We ran ωB97M-V/SMD//B3LYP-D4 on the second transition state in the aqueous cleavage of the Al-Sb bond of AlCl2(H2O)-SbH2 (a cluster model of AlSb) by HCl (3 further explicit waters, etchant at 1 mol/L, its parts already together, direct path with no adduct; at this point: Al-Cl forms and Al-Sb breaks) and found that its WBI of the Al–Sb bond to the leaving group is 0.57, its intrinsic atomic orbital partial charge on the central aluminum atom is 1.02 e, its partial charge on the leaving antimony from intrinsic atomic orbital analysis is 0.59 e and its forming-bond Al–Cl Wiberg index is 0.12.